HSEsol gives the Al_{Si}–F_{O} center in tetragonal hafnium orthosilicate in I41/amd (charge-state-specific ground-state geometry) (remark: not checked against measurements) a relaxation volume (charge +1, Fermi level at the valence band top) of 4.8 Å³ and a relaxation volume (charge +1, Fermi level at the conduction band bottom) of 8.4 Å³. PBEsol on rescaled r2SCAN geometries predicts that cleavage on the (10-11) plane of rhombohedral lithium tantalate in R3c (LiNbO3-type, corrugated cut, interdigitation depth 0.60 Å, O outermost on each side) (remark: not checked against measurements; may depend on the slab's thickness; the slab may have begun to change phase, so it may depend on the thickness) has a relaxed work of separation (both faces together, in the 1×1 cell) of 2.88 J/m². G0W0@ωB97X-D3(BJ)//ωB97X-D3(BJ) gives gaseous GaMe(Me-amd) (name: (N,N'-dimethylacetamidinato)(methyl)gallium) (remark: not checked against measurements) a binding energy of occupied level 1 (counted from the highest, with levels of like energy grouped) of 6.5 eV, a binding energy of occupied level 2 (counted from the highest, with levels of like energy grouped) of 8.1 eV, a binding energy of occupied level 3 (counted from the highest, with levels of like energy grouped) of 9.4 eV, a binding energy of occupied level 4 (counted from the highest, with levels of like energy grouped) of 9.8 eV, a binding energy of occupied level 5 (counted from the highest, with levels of like energy grouped) of 10.9 eV and a binding energy of occupied level 6 (counted from the highest, with levels of like energy grouped) of 11.8 eV. rev-vdW-DF2 gives hydrogen transfer from cyclo[CH2CH2CH2CH2CH]* to the mixed Al–Cu-terminated η2-CuAl(001) surface (axes b < c < a), giving cyclo[CH2CH2CH2CHCH]* + H* (remark: this method missed its lab check) an activation barrier from the adsorbed reactant of 1.12 eV. r2SCAN+rVV10 in VASP gives SiMe3Cl adsorbed on AlN(10-10), with one NH2 on each top Al and one H on each top N (coverage 1.08 × 10¹⁴ cm⁻², molecular state) (remark: not checked against measurements) an adsorption energy (negative if bound) of -0.44 eV. r2SCAN gives a neutral Ir vacancy in IrSi in Pnma (rich limits set by the pure elements or spontaneous vacancies, ignoring other compounds) (remark: not checked against measurements) a formation energy (Ir-rich) of 1.83 eV and a formation energy (Si-rich) of 0.37 eV. HISS predicts that an O dangling bond (backed by one Si) with added H near the interface of amorphous SiO2 on monolayer MoS2 (in the amorphous SiO2, 0.8 Å away from interface 2) (remark: one site in one model; a lower structure may be missing; the same calculation in HSE06 missed its lab check) has a binding energy (positive if bound) relative to a free H atom (Fermi level at mid-gap of monolayer MoS2) of 5.00 eV and a binding energy (positive if bound) relative to a free H atom (Fermi level at the CBM of monolayer MoS2) of 3.93 eV. r2SCAN+rVV10 predicts that the band of the rock of CH2 bonded to C and three Ru (one mode per cell) at the reacting site before the step Et* + H* → C2H6 (earlier: C2H6 dissociates at a bond to H) on clean Ru(0001) surface (cell covering 1.0 square nanometres) (remark: not checked against measurements) has an infrared intensity (per cell, field normal to the surface) of 0.1 km/mol. r2SCAN+rVV10//rev-vdW-DF2 gives the reaction Al(N(CH3)2)(iPr-amd)* → Al(iPr-amd)* + N(CH3)2* on Al-terminated NiAl(100) (iPr-amd: N,N'-diisopropylacetamidinate) (remark: this method puts whole depositions too far uphill) a reaction energy (each species adsorbed separately) of -0.36 eV. rev-vdW-DF2 predicts that the formation of solid MoSi2 from Mo(PF3)6(g), 2 SiHCl3(g) and 2 H2(g) with release of 6 PF3(g) and 6 HCl(g) (remark: this method missed its lab check, putting depositions too far uphill) has a reaction free energy with each gas at 1 bar (200 °C) of 0.34 eV, a reaction free energy with each gas at 1 bar (300 °C) of -0.76 eV and a reaction free energy with each gas at 1 bar (400 °C) of -1.84 eV. HSE06-D3(BJ) on r2SCAN+rVV10 geometries predicts that a bilayer of HfSSe (Se-Hf-S from the bottom) on HfS2 in AbC CaB stacking (sites lettered from the bottom, anions in capitals, strained to a common lattice) (remark: not checked against measurements) has an electrostatic potential step (vacuum above minus below) of 28.7 mV. PBEsol on rescaled r2SCAN geometries gives a free-standing 0.42 nm diameter [100] nanowire of orthorhombic zirconium disilicide in Cmcm (wire stoichiometry ZrSi2, 3 atoms in the 1D unit cell, temperature 300 K, axial current flow) (remark: not checked against measurements; another spin state competes) a ballistic conductance of 1.84 G₀, a ballistic conductance per cross-sectional area of 1.07 ×10¹⁵ S/m², a ratio to the bulk's ballistic conductance per area of 3.13, a ratio to the bulk's conductivity (at the same constant relaxation time) of 2.04 and a share of the ballistic conductance in the majority spin channel of 73 %. PBEsol predicts that the step along [-12-10] on the (10-10) surface of Co in P63/mmc (unreconstructed, terrace ending in a close pair of planes, one layer high, from the vicinal (40-41) surface with terraces 15.8 Å wide, lowest-energy edge termination in PBEsol, whose least coordinated atom is Co with 8 neighbours) (remark: the same calculation in r2SCAN+rVV10 missed its lab check) has a step formation energy per period of 320 meV and a step formation energy per length of 130.5 meV/Å. r2SCAN on HSE06 geometries gives the Na_{Sr}–Sc_{Ti} center in tetragonal STO (charge -1, spin 1/2, about C1 symmetry, nucleus: Sr with 12 O at 2.63 to 2.88 Å, 2.87 Å from the atom with the most spin) (remark: this charge is never the stable one; some of the distortion may be the host's own) a quadrupole coupling eQVzz/h of ⁸⁷Sr of 7.28 MHz and a net spin on the atom (in its Voronoi cell) of -0.002 electrons. transition-state theory on r2SCAN+rVV10 predicts that Zn/α-Al2O3(0001) (single adatom, clean surface) (remark: this method missed its lab check on barriers; only a scale, as the barrier is under 3 kT) has a rate per path of hopping in the easiest direction (100 °C) of 1.9e+11 s⁻¹, a rate per path of hopping in the easiest direction (250 °C) of 4.3e+11 s⁻¹ and a rate per path of hopping in the easiest direction (400 °C) of 6.8e+11 s⁻¹. r2SCAN+rVV10 gives the Rh(100) surface carrying 10.5 adsorbed fluorine atoms per nm², with no termination before adsorption (simulation cell with a 1.15 nm² cross-section parallel to the surface) (remark: its electronic state is in doubt) a mean Bader charge (added F bonded to 2 Rh) of -0.57 e and a mean F-Rh bond length (added F bonded to 2 Rh) of 2.040 Å. LAK on r2SCAN geometries predicts that an O atom (bonded to 2 In and 2 Ga; 2.84 Å from the defect) at an O vacancy holding one H (charge +1; as H on metal; the missing O was bonded to 1 In and 2 Ga; nearest metals Ga at 1.9 Å, In at 2.1 Å, Ga at 2.4 Å, Zn at 2.8 Å and In at 3.6 Å) in amorphous In-Ga-Zn-O (In:Ga:Zn = 1:2:1) (remark: such values missed their lab check; a learned potential made the glass) has a quadrupole coupling C_Q of ¹⁷O of -2.18 MHz. r2SCAN molecular dynamics predicts that a recoiling S atom in WS2 (2H polytype, bonded to 3 W, 150-atom cell at 0 K, at r2SCAN+rVV10's lattice, kicked along [-1 0.04 0.96 0.42], 4° from pointing at a bonded neighbour, on a line that passes 0.2 Å from the W atom 2.4 Å ahead, one trajectory after a recoil of 17.2 eV) has a distance of the struck atom from its site (at 445.55 fs) of 5.30 Å, a distance of the struck atom from its site (at 663.19 fs) of 5.65 Å and a distance of the struck atom from its site (at 992.3 fs) of 5.06 Å. DD-r2SCAN predicts that the B_{Si}–C_{i} center in 4H-silicon carbide in P63mc (charge-state-specific ground-state geometry) (remark: not checked against measurements) has a lowest principal value of the elastic dipole (positive if it expands the crystal) (charge +1, Fermi level at the valence band top) of -7.9 eV, a middle principal value of the elastic dipole (positive if it expands the crystal) (charge +1, Fermi level at the valence band top) of -4.5 eV and a highest principal value of the elastic dipole (positive if it expands the crystal) (charge +1, Fermi level at the valence band top) of 21.9 eV. r2SCAN+rVV10 predicts that wz-GaN:Mg,Si with 16.7% Mg and 16.7% Si as percentages of all cation sites (-2% biaxially strained (0001) film, disorder represented by a single Ga32Mg8Si8N48 SQS, concerted polarization flip through the flat-layered hexagonal structure) has a volume per cation site (at the transition state) of 22.00 Å³, a c/a ratio (at the transition state) of 1.703 and a computed band gap (at the transition state) of 2.1 eV. HSE06 gives near-interfacial V_O defect with one Se atom added, a-SiO2 on a-InGaZnO4 (in the amorphous InGaZnO4, 1.3 Å away from interface 1) (remark: one site in one model; the passivant doesn't stay bonded at the defect) a net spin moment (charge state +5) of 1 μB, a length of the Se atom's shortest bond, to O (charge state +5) of 1.689 Å, an intrinsic atomic orbital (IAO) charge of the Se atom (charge state +5) of 1.30 e and a largest Hirshfeld spin of one atom, on Se (charge state +5) of 0.55 μB. r2SCAN predicts that an O atom (bonded to 1 Ga and 3 Zn; 3.97 Å from the defect) at an O vacancy with one H 2.3 Å away (charge -1; as H on metal; the missing O was bonded to 1 Ga and 3 Zn; the metals nearest to the vacant site are Zn at 1.3 Å, Ga at 1.5 Å, Zn at 2.0 Å, Zn at 2.4 Å and Zn at 3.5 Å) in amorphous Ga-Zn oxide (Ga:Zn = 1:5) (remark: such values missed their lab check; a learned potential made the glass; metals trap two of the electrons, and in HSE06 such forms are almost never as stable as charge +1) has a quadrupole coupling C_Q of ¹⁷O of 4.79 MHz and a field-gradient asymmetry η of 0.32. RPBE//rev-vdW-DF2 predicts that the reaction SiH3CH3* → SiH2CH3* + H* on Si-terminated PtSi(011) (axes b < a < c) precovered with 3.8 CH3 per nm² (1.58 nm² of surface per periodic cell) has a reverse activation barrier from the separately adsorbed products of 1.89 eV and an energy of the transition state relative to the gas-phase reactant of 0.99 eV. RPBE//rev-vdW-DF2 gives the reaction O2* → 2 O* on Ir(211) precovered with 1.8 CH2CHCH2 per nm² (1.09 nm² cell) (remark: not checked against measurements) a reaction energy (each species adsorbed separately) of -2.38 eV.